{"formula": "W(CO)6 on 4H-SiC(0001) terminated by one OH group per surface Si atom", "case": "intact molecule, surface coverage 1.02 nm^-2", "xc": "r²SCAN+rVV10", "remark": "an idealized termination", "d_min(O_ads···H_surf), nonbonded [Å]": 2.38}
{"formula": "dicobalt hexacarbonyl tert-butylacetylene adsorbed on α-cristobalite SiO2(101) with 4.9 Si-CH3 per nm²", "case": "intact molecule, surface coverage 0.61 nm^-2", "xc": "r²SCAN+rVV10", "d_min(O_ads···H_surf), nonbonded [Å]": 2.58}
{"formula": "Mo(CO)6 on Si(111) terminated by one CH3 group per surface Si atom", "case": "intact molecule, surface coverage 0.87 nm^-2", "xc": "r²SCAN+rVV10", "d_min(O_ads···H_surf), nonbonded [Å]": 2.74}
{"formula": "trifluoroacetylacetone (enol) adsorbed on TiN(111), with a full layer of NH in the places of the next N", "case": "intact molecule, surface coverage 1.08 nm^-2", "xc": "r²SCAN+rVV10", "remark": "an idealized termination", "d_min(O_ads···H_surf), nonbonded [Å]": 2.34}